Simulation summary

compound & space group & system & method & remark & result \\
\hline
Mg5ZnIn2 & C2/m & - & r2SCAN+SOC & - & density of states within about 0.4 eV of the Fermi level 0.357 states/eV per atom \\
TiCr2O6 & P-31m & - & MACE-MPA-0 (machine-learned potential) & - & volume 10.2 Å³/atom \\
rhombohedral tantalum titanium carbide Ta$_{5}$Ti$_{3}$C$_{8}$ & R3m, No. 160 & Nb incorporated on the Ta sublattice (Nb$_\text{Ta}$) (site 3 of 5), 20% Nb-doped & N12 & - & density of states within about 0.4 eV of the Fermi level 0.305 states/eV per atom \\
trigonal titanium vanadium platinum silicide TiVPt$_{3}$Si$_{5}$ & P3m1, No. 156 & Fe incorporated on the Pt sublattice (Fe$_\text{Pt}$) (site 3 of 3), 1 out of 9 & vdW-DF-C09 & - & density of states within about 0.4 eV of the Fermi level 0.511 states/eV per atom \\
SrCaSi4 & I-4m2 & (100) surface, 6.5 Å film & DFT-HSE06 & - & calculated band gap 0.00 eV \\
TiAgIn & P63/mmc & (11-20) surface, 4.6 Å film & DFT (LDA) & doubtful: it includes the strain energy of another functional's geometry & surface energy 1.28 J/m2 \\
cubic francium tantalum chloride Fr$_{2}$TaCl$_{6}$(1 1 1) & Fm-3m, No. 225 & film thickness 12.0 Å & DFT-r2SCAN & - & surface energy 0.09 J/m2 \\
tetragonal MgCdGe$_{2}$P$_{4}$ & I-4, No. 82 & Si incorporated on the P sublattice (Si$_\text{P}$), 1 out of 16 & DFT-HSE06 & - & calculated widest gap near the Fermi level 0.953 eV; calculated gap between filled and empty levels 0.798 eV; net spin moment of the cell 1 μB; largest spin moment on one atom 0.284 μB \\
orthorhombic P$_{2}$S$_{3}$ & Pmn2$_{1}$, No. 31 & 2D slab, thickness 1 layer & HSE06+D3 & - & mean distance to the nearest neighbour 2.112 Å; height between the outermost atoms 2.379 Å; lattice constant a 4.605 Å; lattice constant b 10.58 Å \\
tetragonal Ir-Ni compound IrNi & I4$_{1}$/amd, No. 141 & - & DFT-PBEsol & without LO-TO splitting & top optical phonon 256 cm-1 \\
rhombohedral Pt-Cu-Al compound Pt$_{4}$CuAl$_{7}$ & R3m, No. 160 & neutral Cu-on-Al antisite defect (Cu$_\text{Al}$) (site 1 of 7), 48-atom supercell & AM05 & - & density of states within about 0.4 eV of the Fermi level 0.387 states/eV per atom \\
orthorhombic scandium copper tin sulfide ScCuSnS$_{3}$ & Cmc2$_{1}$, No. 36 & - & WC & doubtful: it includes the strain energy of another functional's geometry & energy of formation -1.05 eV/atom \\
orthorhombic lithium zirconium oxide Li$_{2}$ZrO$_{3}$(0 1 0) & Cmmm, No. 65 & film thickness 19.0 Å & DFT-r2SCAN & - & ionization energy 6.22 eV \\
triclinic In$_{4}$GaP$_{2}$As$_{3}$ & P1, No. 1 & Ge incorporated on the P sublattice (Ge$_\text{P}$) (next to 1 Ga and 3 In), 1 out of 6 & DFT-PBEsol & - & calculated gap between filled and empty levels 0.000 eV \\
cubic Mo-Co-Al compound MoCo$_{2}$Al & Fm-3m, No. 225 & neutral Co-on-Mo antisite defect (Co$_\text{Mo}$), 32-atom supercell & DFT-PBEsol & doubtful & net spin moment of the cell 22.4 μB \\
orthorhombic calcium copper silicide CaCuSi$_{2}$ & Cmcm, No. 63 & - & SOGGA & - & density of states within about 0.4 eV of the Fermi level 0.303 states/eV per atom \\